scalar-relativistic r²SCAN gives a free pair of neutral helium and thallium atoms (zero of energy at infinitely separated atoms, lowest electronic state obtained) (remark: not checked against measurements; lacks spin-orbit coupling, which matters here) an interaction energy (1.2 Å apart) of 12.26 eV, an interaction energy (1.3 Å apart) of 8.368 eV, an interaction energy (1.4 Å apart) of 5.771 eV, an interaction energy (1.5 Å apart) of 4.014 eV, an interaction energy (1.6 Å apart) of 2.809 eV and an interaction energy (1.8 Å apart) of 1.389 eV. rev-vdW-DF2 gives the HCO* → CO* + H* step on an Rh(111) surface pre-dosed with 6.0 CO per nm² (supercell area of 1.01 nm²) (remark: this method missed its lab check on clean surfaces' barriers) an activation barrier from the adsorbed reactant of 0.48 eV, a reverse activation barrier from the separately adsorbed products of 1.33 eV and an energy of the transition state less that on the clean surface, both relative to the gas of 0.12 eV. rev-vdW-DF2 predicts that solid Ti(C14H16Ge) (C14H16Ge has SMILES [CH3][Ge]([CH3])([C]1=CC=CC=C[CH-]1)[c-]1cccc1) (molecular crystal, SG Pnma, 4 f.u./primitive cell) has a mean Ti-C bond length of 2.266 Å, a mean Ti-Ge bond length of 3.121 Å, a shortest intermolecular C-H contact of 2.65 Å, a shortest intermolecular H-H contact of 2.27 Å, a shortest intermolecular C-C contact of 3.46 Å and a shortest intermolecular Ti-C contact of 4.34 Å. HSE06 on r²SCAN geometries predicts that an O atom (bonded to 2 In, 1 Ga and 1 Zn; 3.06 Å from the defect) at interstitial H (charge -1; as H on metal; nearest metals Zn at 1.5 Å, Ga at 2.1 Å, In at 2.6 Å, In at 3.2 Å and Ga at 3.5 Å) in amorphous In-Ga-Zn-O (In:Ga:Zn = 2:1:1) (remark: such values missed their lab check; a learned potential made the glass; usually not the lowest form at this charge) has a quadrupole coupling C_Q of ¹⁷O of -2.59 MHz. r²SCAN+rVV10 predicts that a theta-Al2O3 (010) slab model (space group C2/m, 9 cation layers, no substrate) (indices based on a 11.8 × 2.9 × 5.6 Å unit cell, bare surfaces) (remark: not checked against measurements) has a spacing between cation layers 1 and 2 (counted from the surface, mean of both faces) of 1.454 Å, a spacing between cation layers 2 and 3 (counted from the surface, mean of both faces) of 1.451 Å, a spacing between cation layers 3 and 4 (counted from the surface, mean of both faces) of 1.458 Å and a spacing between cation layers 4 and 5 (counted from the surface, mean of both faces) of 1.452 Å. a mean-field microkinetic model on RPBE//rev-vdW-DF2 (worse than guessing on published processes) gives thermal ALD of Al3Sc on Al/Sc-terminated Al3Sc(111) from ScCp3, then Al(CH3)3, then H2 (doses: 10 Pa for 2 s then 100 Pa for 10 s then 100 Pa for 10 s, with 5 s purges) (remark: this model missed its lab check; the precursor already loosens a ligand as it lands; the model has no sink for the precursor's carbon, so any that stays limits growth; saturation is unsure, as dense layers rebuild the surface; no growth of Al3Sc, with solid C favoured; that may be false, as this functional puts deposition too far uphill; not yet steady) a net Al growth per cycle (300 °C) of 0.35 atoms/nm² and a net Sc growth per cycle (300 °C) of 0.00 atoms/nm². one-shot HSE06 on r²SCAN+rVV10 orbitals and geometries gives a free-standing (010) slab of antipolar orthorhombic (Pbca) Hf0.5Zr0.5O2 with 4 cation layers (indices in the a, b, c = 10.0, 5.2, 5.1 Å setting, Hf/Zr alternating plane by plane, adsorbate-free) (remark: not checked against measurements; the k-mesh can miss a band edge) an ionisation energy (mean of both faces) of 8.93 eV, an electron affinity (mean of both faces) of 4.00 eV and a calculated band gap (counting any surface states) of 4.9 eV. RPBE on r²SCAN geometries predicts that Li migration by the interstitial mechanism in TiTaN2 (space group I41/amd) (an ordered alloy) (remark: not checked against measurements) has a migration barrier (in all three dimensions) of 1.16 eV and a solution energy at the highest saddle (against bulk Li) of 4.95 eV. ωB97M-V/SMD//B3LYP-D4 predicts that the intermediate in the aqueous cleavage of the Si-O bond of Si(SiH3)3-OH (a cluster model of silicon) by HF (3 further explicit waters, etchant at 1 mol/L, associative path; at this point: adduct) has a Si-O Wiberg bond order (bond to the leaving group) of 0.46, an intrinsic atomic orbital charge on the central Si of 0.60 e, an intrinsic atomic orbital charge on the leaving O of -0.85 e and a Si-F Wiberg bond order (new bond) of 0.36. r²SCAN+rVV10 predicts that initially bare β-Si3N4(10-10), after adsorbing 13.6 Cl per nm² (1.32 nm² cell) (remark: a rebuilt layer, which a real surface needn't reach; from a provisional projection) has a mean ICOHP of the intact back bonds to N before the modification (lifted surface Si bonded to 3 Cl of the added atoms) of -10.51 eV and a mean ICOHP of the intact back bonds to N after the modification (lifted surface Si bonded to 3 Cl of the added atoms) of -7.49 eV. r2SCAN meta-GGA gives Al (space group Fm-3m) (in tension along [100], other stresses relaxed) a volume change (at 1% tensile strain) of 0.4 %, a volume change (at 2.5% tensile strain) of 1.0 %, a volume change (at 5% tensile strain) of 2.2 %, a volume change (at 7.5% tensile strain) of 3.5 %, a volume change (at 10% tensile strain) of 4.9 % and a volume change (at 12.5% tensile strain) of 6.5 %. transition-state theory with Eckart tunneling on ωB97M-V//ωB97X-D3(BJ) gives the gas-phase addition VOCl3 + HCl → V(OH)Cl4 (remark: not checked against measurements; may be far slower at low pressure) a log10 of the rate constant in cm³ molecule⁻¹ s⁻¹ (100 °C, high-pressure limit) of -30.7, a log10 of the rate constant in cm³ molecule⁻¹ s⁻¹ (200 °C, high-pressure limit) of -27.0, a log10 of the rate constant in cm³ molecule⁻¹ s⁻¹ (300 °C, high-pressure limit) of -24.6 and a log10 of the rate constant in cm³ molecule⁻¹ s⁻¹ (400 °C, high-pressure limit) of -22.9. RPBE//rev-vdW-DF2 predicts that iridium deposition via IrH(CO)4(g) + 2 O2(g) → Ir(s) + 4 CO2(g) + 1/2 H2(g) (remark: this method missed its lab check, putting depositions too far uphill) has an electronic reaction energy of -9.64 eV, a reaction free energy with each gas at 1 bar (200 °C) of -10.06 eV, a reaction free energy with each gas at 1 bar (300 °C) of -10.16 eV and a reaction free energy with each gas at 1 bar (400 °C) of -10.27 eV. rev-vdW-DF2 gives the conversion of adsorbed Al(C2H5)3F and adsorbed RuF4 into adsorbed Al(C2H5)2F and adsorbed Ru(C2H5)F4 on Al-terminated RuAl(100) (remark: this method puts whole depositions too far uphill) a reaction energy (each species adsorbed separately) of -0.23 eV. rev-vdW-DF2 gives the reaction NH3* → NH2* + H* on Mo(110) precovered with 3.6 Br per nm² (1.12 nm² cell) (remark: this method missed its lab check on clean surfaces' barriers; any barrier to entering the layer is left out) an energy of the transition state relative to the gas-phase reactant of -0.37 eV. HSE06 on r²SCAN geometries gives an O atom (bonded to 2 In, 1 Ga and 1 Zn; 3.98 Å from the defect) at an O vacancy (charge 0; the missing O was bonded to 1 In and 3 Zn; nearest metals Zn at 1.5 Å, Zn at 1.7 Å, In at 1.9 Å, Zn at 2.5 Å and Zn at 3.6 Å) in amorphous In-Ga-Zn-O (In:Ga:Zn = 1:1:4) (remark: such values missed their lab check; a learned potential made the glass) a quadrupole coupling C_Q of ¹⁷O of -3.11 MHz.